Computed values

- HgZn3S4 (space group P-43m), Cd_Hg, 1-in-4 replacement: r²SCAN+D3(BJ)-ATM+SOC substitutional energy -1.1 eV